Computed values

rev-vdW-DF2 predicts that CHCN adsorbate on NiAl(100), Al-terminated has a shortest C-Al distance (adsorbate C, surface Al) of 2.17 angstrom, a shortest N-Al distance (adsorbate N, surface Al) of 2.07 angstrom, a carbon–hydrogen bond length in the adsorbate of 1.09 angstrom, a C–C bond distance in the adsorbate of 1.34 angstrom and a carbon–nitrogen bond length in the adsorbate of 1.23 angstrom.
rev-vdW-DF2 predicts that Al(iPr-amd)(CH3)2 adsorbed on Al/Cu-terminated η2-CuAl(001) (axes b < c < a) (iPr-amd: N,N'-diisopropylacetamidinate) has a shortest C-Al distance (adsorbate C, surface Al) of 2.08 angstrom, a shortest N-Al distance (adsorbate N, surface Al) of 2.02 angstrom, a longest Al-C bond length in the adsorbate of 2.50 angstrom, a C–C bond distance in the adsorbate of 1.53 angstrom, a longest Al-N bond length in the adsorbate of 2.01 angstrom and a longest C-N bond length in the adsorbate of 1.58 angstrom.
rev-vdW-DF2 predicts that CH3CH2CH2 adsorbed on θ-CuAl2(101) (Al/Cu-terminated) has a shortest C-Al distance (adsorbate C, surface Al) of 2.01 angstrom and a C–C bond distance in the adsorbate of 1.53 angstrom.